HSEsol gives substitutional Sc on the Sn site in tetragonal rutile SnO₂ (in its lowest form at each charge) (remark: not checked against measurements) a (0/-) level relative to the valence band maximum of 0.50 eV, a pressure coefficient of the (0/-1) charge transition level with respect to the valence band edge of -4 meV/GPa and a pressure coefficient of the depth of the (0/-1) charge transition level below the conduction band edge of 57 meV/GPa.
DFT (r2SCAN) predicts that a Ga atom (bonded to 4 O; 3.74 Å from the defect) at an O vacancy (charge 0; the missing O was bonded to 2 Ga and 1 Zn; nearest metals Ga at 1.5 Å, Ga at 1.6 Å, Zn at 2.2 Å, Zn at 3.6 Å and Zn at 3.6 Å) in amorphous oxide with a metal composition of In:Ga:Zn = 1:4:1 (remark: not checked against measurements; a learned potential made the glass; with the core hole its sign may differ) has an initial-state gallium 1s core-electron binding energy minus its mean value in the film without defects of 0.41 eV and an initial-state Ga 1s core-level binding energy shift relative to the same atom in the defect-free structure of 0.09 eV.
optB88-vdW//rev-vdW-DF2 gives HCOOH* → HCOO* + H* on Ru(0001) with 3.1 nm⁻² of preadsorbed N,N'-dimethylacetamidinate (1.59 nm² cell, Me-amd: N,N'-dimethylacetamidinate) (remark: the same calculation in rev-vdW-DF2 missed its lab check on clean surfaces' barriers; it binds differently on the clean surface; the clean surface's cell may differ in width) a transition-state energy relative to that on the clean surface, both referenced to the gas phase of 0.11 eV.
DFT (r2SCAN) gives substitutional C on the O site neighboring substitutional C on the O site in polar orthorhombic HfO₂ (Pca2₁) (charge 0, at a 4-fold site of O, C1 symmetry, atom: the other of the defect's two C, with 1 C, 4 Hf and 2 O as neighbours) a highest single-atom vibrational wavenumber with all other atoms frozen of 1000 cm-1, a middle principal Einstein frequency of the atom with the rest of the lattice held fixed of 707 cm-1 and a lowest principal Einstein frequency of the atom with the rest of the lattice held fixed of 409 cm-1.